[HSE06] CrLa₂CaO₆ (P-1): calculated minimum direct band gap = 2.59 eV
[HSE06] CrLi₂Cl₄ (C2/m): calculated minimum direct band gap = 3.35 eV
[HSE06] NaAlGeSe3 (P21/m): calculated minimum direct band gap = 1.80 eV, bandgap calculated with spin–orbit coupling (SOC) = 1.58 eV
[GW (G0W0 from r²SCAN)] Zn4P6ON12 (I-43m): calculated minimum direct band gap = 5.21 eV, Z_VBM = 0.80, spectral weight of the quasiparticle peak at the CBM = 0.83, bandgap calculated with spin–orbit coupling (SOC) = 5.14 eV, calculated min. direct gap (incl. SOC) = 5.21 eV
[HSE06] SnSO₄ (stannous sulfate) (Pnma): calculated minimum direct band gap = 5.41 eV, bandgap calculated with spin–orbit coupling (SOC) = 5.23 eV, calculated min. direct gap (incl. SOC) = 5.38 eV
[HSE06] K2CaCeO4 (P2/m): calculated minimum direct band gap = 4.12 eV, bandgap calculated with spin–orbit coupling (SOC) = 4.04 eV
[HSE06] KY(SeO3)2 (Pnma): calculated minimum direct band gap = 5.71 eV, bandgap calculated with spin–orbit coupling (SOC) = 5.70 eV
[HSE06] C₁₂H₂₁NO₂ (P-1): calculated minimum direct band gap = 4.27 eV, bandgap calculated with spin–orbit coupling (SOC) = 4.25 eV
[HSE06] Fe₄Cs₇Te₈ (Cc): calculated minimum direct band gap = 1.51 eV, bandgap calculated with spin–orbit coupling (SOC) = 1.41 eV
[HSE06] TbZn3As3 (P63/mmc) (remark: 4f levels left out): calculated minimum direct band gap = 1.35 eV
[GW (G0W0 from r²SCAN)] Sr3SiO5 (I4/mcm): calculated minimum direct band gap = 6.52 eV, Z_VBM = 0.78, spectral weight of the quasiparticle peak at the CBM = 0.86, bandgap calculated with spin–orbit coupling (SOC) = 6.50 eV, calculated min. direct gap (incl. SOC) = 6.52 eV
[HSE06] WMnCoO₆ (P-31c): calculated minimum direct band gap = 2.93 eV, bandgap calculated with spin–orbit coupling (SOC) = 2.78 eV